Task: estimate the B3LYP-D4/C-PCM with 12 explicit outer waters result for [Au(OH)$_2$]⁻ in aqueous solution (S = 0 state in a linear coordination environment).
Answer: Au–O(H) bond length (avg.) 2.026 Å, mean number of H-bonds donated by the solute to the outer waters 1.7 and mean number of HOH···solute hydrogen bonds from the outer waters 4